Calculated properties

GGA-PBE run on TiO (titanium monoxide) in P-62m, (10-10) facet, 7.1 Å film (remark: doubtful: it includes the strain energy of another functional's geometry) finished: surface energy = 2.13 J/m^2
GGA-PBE run on AgInSe₂ (silver indium diselenide) in P4/nmm, (100) facet, 3.9 Å film (remark: doubtful: it includes the strain energy of another functional's geometry) finished: surface energy = 0.11 J/m^2
r²SCAN run on IrCoGeSi in P21, (100) surface, 9.2 Å film finished: surface energy = 1.63 J/m^2
GGA-PBEsol run on titanium tantalum niobium carbide TiTaNb₂C₄ in P4mm, (110) facet, 11.1 Å film finished: surface energy = 1.78 J/m^2
rigid-ion Morse (force field) run on barium strontium oxide BaSrO₂ in P4/mmm, (110) facet, 10.9 Å film finished: surface energy = 0.53 J/m^2
PBE+D3(BJ) run on gallium aluminum oxide GaAlO₃ in R3c, (11-20) facet, 7.3 Å film (remark: doubtful: it includes the strain energy of another functional's geometry) finished: surface energy = 1.97 J/m^2
non-SCC DFTB (tight binding) run on Si₂C (disilicon carbide) in Imm2, (100) facet, 6.5 Å film finished: surface energy = 1.61 J/m^2
r2SCAN+SOC run on Mg2CdZn2S5 in R3m, (11-20) surface, 5.9 Å film (remark: doubtful: it includes the strain energy of another functional's geometry) finished: surface energy = 0.56 J/m^2
GGA-PBE run on (110) rock-salt hafnium mononitride surface in Fm-3m, 4.8 Å film (remark: doubtful: it includes the strain energy of another functional's geometry) finished: surface energy = 2.86 J/m^2
GGA-PBE run on BaSb₂O₆ (barium antimonate) in P-31m, (11-20) facet, 10.8 Å film finished: surface energy = 0.94 J/m^2
GGA-PBE run on (11-20) ZrNbCN surface in P3m1, 4.7 Å film (remark: doubtful: it includes the strain energy of another functional's geometry) finished: surface energy = 3.03 J/m^2
LDA run on (110) Heusler LiIrGa₂ surface, 4.3 Å film (remark: doubtful: it includes the strain energy of another functional's geometry) finished: surface energy = 1.36 J/m^2